{"compound": "triclinic VP₂O₇", "space_group": "P1, no. 1", "system": "O-site N (site 2 of 4), 1 out of 28", "method": "hybrid DFT (HSE06)", "lattice parameter a [Å]": 4.360, "unit-cell parameter b [Å]": 15.54, "lattice constant c [Å]": 8.077, "mean nearest-neighbor distance dNN of the dopant site [Å]": 1.555, "ΔV/V (per-atom volumes) [%]": -0.189}